First-principles data

Cu₂MoSe₄ (space group I4̄2m, no. 121) by r²SCAN and r²SCAN+rVV10 => refractive indices for light polarised (across c) 2.994, refractive indices for light polarised (along c) 2.596
Li₃RuO₄ (space group P2/c, no. 13) by r2SCAN meta-GGA => rms displacement along one axis at 298 K (Li) 0.123 Å, rms displacement along one axis at 298 K (Ru) 0.060 Å, rms displacement along one axis at 298 K (O) 0.077 Å
ordered Ba₀.₅Sr₁.₅Ge (space group Pmc2₁, no. 26), electrons by HSE06+SOC => Seebeck coefficient at 600 K (doping 1e+18 per cm³) -401 μV/K, Seebeck coefficient at 600 K (doping 1e+19 per cm³) -223 μV/K, Seebeck coefficient at 600 K (doping 1e+20 per cm³) -87 μV/K
Ag3RhF6 (space group C2/m) by r2SCAN meta-GGA => strongest infrared line 506 cm-1, strongest infrared line's intensity 512 km/mol, total infrared intensity 1844 km/mol, highest polar longitudinal frequency 554 cm-1